Computed values

At the GGA-PBEsol level, trigonal InAl<sub>3</sub>As<sub>2</sub>Sb<sub>2</sub> (space group P3m1) shows a calculated ε(lowest unoccupied) − ε(highest occupied) of 0.000 eV.

At the GGA-PBEsol level, the point defect Pb<sub>In</sub> (site 1 of 2) in bixbyite In<sub>2</sub>O<sub>3</sub> (1/16 substitution) shows a calculated ε(lowest unoccupied) − ε(highest occupied) of 0.000 eV.

At the mBEEF level, triclinic NaMg<sub>7</sub>C<sub>12</sub> (space group P1) (middle dopant–dopant configuration) shows a calculated ε(lowest unoccupied) − ε(highest occupied) of 0.000 eV.

At the CAM-B3LYP level, Sb substituting for Mo in CsMo3S3 (space group P63/m) (1 in 12) shows a calculated ε(lowest unoccupied) − ε(highest occupied) of 2.834 eV, a cell spin magnetic moment of 1 μB and a maximum spin magnetic moment on a single atom of 0.318 μB.

At the r²SCAN level, the point defect Nb<sub>Cu</sub> in stannite Cu<sub>2</sub>CdSnSe<sub>4</sub> (space group I-42m) (1/8 substitution) (remark: doubtful: the moment doesn't fit the electron count, so bands are partly filled on this k-mesh) shows a calculated ε(lowest unoccupied) − ε(highest occupied) of 0.000 eV.

At the GGA-PBEsol level, the point defect N<sub>O</sub> in LiNbO3-type NiTiO<sub>3</sub> (1/24 substitution) (remark: not the ground state) shows a calculated ε(lowest unoccupied) − ε(highest occupied) of 0.140 eV.

According to GGA-PBEsol, the point defect In<sub>Sb</sub><sup>×</sup> (site 3 of 7) in rhombohedral InGa<sub>6</sub>Sb<sub>7</sub> (space group R3m) (cell size N<sub>atoms</sub> = 42) (remark: doubtful: it relaxed to a cell whose proportions differ from the given one's by over 8%) has a calculated ε(lowest unoccupied) − ε(highest occupied) of 0.000 eV.

At the WC level, a neutral O vacancy (site 4 of 6) in SrLaFeSnO6 (space group Pc) (40-atom cell) (remark: not the ground state) shows a calculated ε(lowest unoccupied) − ε(highest occupied) of 0.157 eV.

According to GGA-PBEsol, the point defect Ca<sub>Ba</sub><sup>×</sup> in trigonal BaCaAu<sub>2</sub>As<sub>2</sub> (space group P-3m1) (cell size N<sub>atoms</sub> = 24) has a calculated ε(lowest unoccupied) − ε(highest occupied) of 0.000 eV.

At the DD-r2SCANH level, Ni substituting for Ge in α-quartz GeO2 (space group P3121) (1 in 9) shows a calculated ε(lowest unoccupied) − ε(highest occupied) of 2.715 eV, a cell spin magnetic moment of 4 μB and a maximum spin magnetic moment on a single atom of 2.243 μB.

At the HSE06 level, the point defect Si<sub>Ni</sub><sup>×</sup> in rhombohedral Ta<sub>2</sub>RuNiSi<sub>2</sub> (space group R3m) (cell size N<sub>atoms</sub> = 24) (remark: doubtful: the moment doesn't fit the electron count, so bands are partly filled on this k-mesh) shows a calculated ε(lowest unoccupied) − ε(highest occupied) of 0.000 eV, a cell spin magnetic moment of 1.25 μB and a maximum spin magnetic moment on a single atom of 0.138 μB.

According to HISS, a substitutional Rb impurity at the Ba site (Rb_Ba) in RuLaBa2O6 (space group P-1) (on 1 of 6 sublattice sites) (remark: not the ground state) has a calculated ε(lowest unoccupied) − ε(highest occupied) of 0.952 eV and a cell spin magnetic moment of 8 μB.

At the HSE06 level, the point defect Cu<sub>Sr</sub><sup>×</sup> in orthorhombic SrCuBiS<sub>3</sub> (space group Cmcm) (cell size N<sub>atoms</sub> = 36) shows a calculated ε(lowest unoccupied) − ε(highest occupied) of 1.123 eV, a cell spin magnetic moment of 1 μB and a maximum spin magnetic moment on a single atom of 0.389 μB.

According to HSE06+D3(BJ), V substituting for Te (site 1 of 3) in alpha-As2Te3 (space group C2/m) (8.33% V) (remark: doubtful: the moment doesn't fit the electron count, so bands are partly filled on this k-mesh) has a calculated ε(lowest unoccupied) − ε(highest occupied) of 0.000 eV, a cell spin magnetic moment of 2.5 μB and a maximum spin magnetic moment on a single atom of 2.415 μB.

According to LDA, the point defect V<sub>Te</sub><sup>×</sup> (next to 1 Ge, 1 Sb and 2 Sc) in triclinic ScGeSbTe<sub>4</sub> (space group P1) (cell size N<sub>atoms</sub> = 28) has a calculated ε(lowest unoccupied) − ε(highest occupied) of 0.141 eV.

At the vdW-DF-C09 level, cubic Ge<sub>3</sub>P<sub>4</sub> (space group P-43m) shows a calculated ε(lowest unoccupied) − ε(highest occupied) of 0.183 eV.